First-principles data

PET-MAD-S 1.6 (machine-learned potential) run on Bi4SSe5 (space group #12) finished: polycrystalline shear modulus in the Voigt-Reuss-Hill approximation = 16.39 GPa, Young's modulus E in the Hill approximation = 40.82 GPa, Poisson's ratio (Voigt–Reuss–Hill average) = 0.246, polycrystalline longitudinal sound velocity = 2.652 km/s, vt (polycrystal) = 1.540 km/s, Debye temperature derived from elastic moduli = 163.1 K
DFT-HSE06 run on Eu3Mg2Cu2P4 (space group #164) finished: polycrystalline shear modulus in the Voigt-Reuss-Hill approximation = 48.27 GPa, Young's modulus E in the Hill approximation = 115.5 GPa, stiffness matrix element C11 = 140.8 GPa, stiffness matrix element C12 = 36.86 GPa, stiffness matrix element C13 = 30.82 GPa, stiffness matrix element C33 = 100.7 GPa
DFT-PBEsol run on Hf2TiSnC4 (space group #156) finished: polycrystalline shear modulus in the Voigt-Reuss-Hill approximation = 47.67 GPa, Young's modulus E in the Hill approximation = 129.4 GPa, stiffness matrix element C11 = 235.4 GPa, stiffness matrix element C12 = 144.0 GPa, stiffness matrix element C13 = 114.7 GPa
SevenNet-l3i5 (machine-learned potential) run on La4In4SeS (space group C2/m) finished: polycrystalline shear modulus in the Voigt-Reuss-Hill approximation = 18.17 GPa, Young's modulus E in the Hill approximation = 48.24 GPa, Poisson's ratio (Voigt–Reuss–Hill average) = 0.328, polycrystalline longitudinal sound velocity = 3.338 km/s, vt (polycrystal) = 1.690 km/s, Debye temperature derived from elastic moduli = 182.8 K
PET-MAD-S 1.6 (machine-learned potential) run on Zr3TaV4Ge4 (space group #107) finished: polycrystalline shear modulus in the Voigt-Reuss-Hill approximation = 53.69 GPa, Young's modulus E in the Hill approximation = 143.7 GPa, stiffness matrix element C11 = 306.2 GPa, stiffness matrix element C12 = 40.39 GPa, stiffness matrix element C13 = 85.37 GPa, stiffness matrix element C33 = 295.8 GPa
MACE-MPA-0+D3(BJ) (machine-learned potential) run on Ba2SrCaTa2O9 (space group #164) finished: polycrystalline shear modulus in the Voigt-Reuss-Hill approximation = 70.74 GPa, Young's modulus E in the Hill approximation = 179.2 GPa, stiffness matrix element C11 = 224.2 GPa, stiffness matrix element C12 = 88.97 GPa, stiffness matrix element C13 = 81.97 GPa, stiffness matrix element C33 = 201.1 GPa
DFT-r2SCAN run on copper indium oxide (space group #12) finished: polycrystalline shear modulus in the Voigt-Reuss-Hill approximation = 38.19 GPa, Young's modulus E in the Hill approximation = 105.0 GPa, Poisson's ratio (Voigt–Reuss–Hill average) = 0.375, polycrystalline longitudinal sound velocity = 5.482 km/s, vt (polycrystal) = 2.453 km/s, Debye temperature derived from elastic moduli = 343.8 K
DFT (LDA) run on fluorite-type mercuric fluoride finished: polycrystalline shear modulus in the Voigt-Reuss-Hill approximation = 21.20 GPa, Young's modulus E in the Hill approximation = 60.07 GPa, stiffness matrix element C11 = 171.5 GPa, stiffness matrix element C12 = 94.56 GPa, stiffness matrix element C44 = 13.91 GPa